Simulation summary

cubic NbRuTa₂ (space group Fm3̄m) | r2SCAN+SOC | theoretical energy gap: 0.00 eV
monoclinic Se₄Zr₃ (space group C2/m) | HSE | theoretical energy gap: 0.00 eV
monoclinic F₇SrTa(010) surface (space group P2₁/m), film thickness 10.8 Å | HSE12s | theoretical energy gap: 7.98 eV
orthorhombic B₂GaP₃(100) surface (space group Imm2), film thickness 5.1 Å | HSE | theoretical energy gap: 0.57 eV
Sc4AgZn5 (space group P4/mmm), (110) surface, 6.9 Å film | HSE | theoretical energy gap: 0.00 eV
ScLiHfSe4 (space group Imma) | BLYP | theoretical energy gap: 1.01 eV
CsPbI2Cl (space group Pmn21) | r²SCAN | theoretical energy gap: 3.11 eV
NbPd₂, slab model of the (010) surface, roughly 10 angstroms thick | HSE | theoretical energy gap: 0.00 eV
Cs2RbKCd4Sb2As2 (space group P1) | HSE | theoretical energy gap: 0.56 eV
hexagonal BTeZr₂ (space group P6₃/mmc) | HSE | theoretical energy gap: 0.00 eV
Ga2S2Te (space group C2/m) | rev-vdW-DF2 | theoretical energy gap: 0.00 eV
trigonal AuIn₂Pd(101̄0) surface (space group P3̄m1), film thickness 3.6 Å | r²SCAN | theoretical energy gap: 0.00 eV
rhombohedral AgAu₂Nb(112̄0) surface (space group R3m), film thickness 5.8 Å | HSE | theoretical energy gap: 0.00 eV
tetragonal SiTa₃ (space group I4̄) | r2SCAN+SOC | theoretical energy gap: 0.00 eV [experiment: SiTa3 (A15, Pm-3n): band gap 0 eV (a metal, no gap)]
orthorhombic CdO₂Rb₂(001) surface (space group Pbcn), film thickness 12.6 Å | r²SCAN | theoretical energy gap: 1.65 eV
RhPt (space group R-3m), (10-11) surface, 9.4 Å film | HSE | theoretical energy gap: 0.00 eV